Within rev-vdW-DF2, Pd_S point defect in suspended monolayer 2H-MoS2 (remark: not checked against measurements) is found to have a formation energy when neutral (from fcc Pd and α-S) of 2.68 eV.

Hf_W point defect in suspended monolayer 2H-WSe2 was studied in r2SCAN+rVV10 (remark: a lower bound, as the guest's own compounds aren't counted; not checked against measurements), where its E^f[D^0] at the W-rich limit, with hcp Hf as the Hf reservoir equals -1.02 eV and its E^f[D^0] at the Se-rich limit, with hcp Hf as the Hf reservoir equals -2.64 eV.

Within HSE06, vanadium on B's site in free-standing monolayer h-BN (remark: depends on the cell's size; a hybrid suits the metal reservoir poorly; a lower bound, as the guest's own compounds aren't counted; not checked against measurements) is found to have a neutral dopant formation energy in B-rich conditions with bcc V as the dopant reference of 3.87 eV and a neutral dopant formation energy in N-rich conditions with bcc V as the dopant reference of 1.20 eV.

O_P substitutional impurity in free-standing 2D black phosphorus (phosphorene) was studied in rev-vdW-DF2 (remark: not checked against measurements), where its formation energy when neutral (from O2 gas and black P) equals -0.89 eV and its formation energy when neutral (with P from the monolayer itself and the rest from the elements) equals -0.79 eV.

a single V atom substituted for S in free-standing monolayer 2H-WS2 was studied in r2SCAN+rVV10 (remark: not checked against measurements), where its E^f[X⁰] with bcc V and α-S as reference states equals 4.17 eV.

lithium adatom on a free-standing trigonal-prismatic (2H) MoTe2 monolayer was studied in HSE06 (remark: not checked against measurements), where its E^f[D^0] with bcc Li as the Li reservoir equals 0.05 eV.

Within r2SCAN+rVV10, Ti on Mo's site beside a vacancy of Se in free-standing monolayer 2H-MoSe2 (remark: not checked against measurements) is found to have a formation energy when neutral (from hcp Ti, bcc Mo and solid Se) of 2.10 eV.

Within HSE06, Al on S's site in free-standing monolayer 1T-SnS2 (remark: the same atoms are lower as another defect; a lower bound, as the guest's own compounds aren't counted; not checked against measurements) is found to have a formation energy of the neutral defect, Sn-rich, relative to face-centred cubic Al of 2.51 eV and a formation energy of the neutral defect, S-rich, relative to face-centred cubic Al of 3.19 eV.

S_Ti point defect in suspended monolayer TiS3 was studied in rev-vdW-DF2 (remark: not checked against measurements), where its formation energy when neutral (from α-S and hcp Ti) equals 5.87 eV, its neutral defect formation energy (Ti-rich) equals 7.25 eV and its neutral defect formation energy (S-rich) equals 1.71 eV.

Within rev-vdW-DF2, substitutional C on the Se site in freestanding 1T-SnSe2 monolayer (remark: depends on the cell's size; the same atoms are lower as another defect; a lower bound, as the guest's own compounds aren't counted; not checked against measurements) is found to have a zero-charge formation energy under tin-rich conditions, with carbon from graphite of 3.47 eV and a zero-charge formation energy under selenium-rich conditions, with carbon from graphite of 3.88 eV.